At the rVV10 level, Al2TeSe (R3m, #160) shows a lowest zone-centre optic mode frequency (negative when imaginary) of 55.67 cm^-1.